First-principles data

PBEsol gives CoVO3 [No. 63] (remark: doubtful) a calculated E_gap of 0.00 eV.
r2SCAN gives CuCdGaS3 [No. 8] a calculated E_gap of 0.57 eV.
r2SCAN predicts that Rb2NaNbO4 [No. 121] has a calculated E_gap of 3.74 eV.
PBEsol predicts that Cd2MnS3 [P63mc] (+3% biaxial strain in the (11-20) plane) (remark: not the ground state) has a calculated E_gap of 0.15 eV.